| Compound | Space group | Method | Refractive index in HSE06 | Birefringence in HSE06 |
|---|---|---|---|---|
| Ni15VSi8O32 | R-3m | HSE06, on the structure from r2SCAN+U, of the electrons alone, at long wavelengths | 1.953 | 0.005 |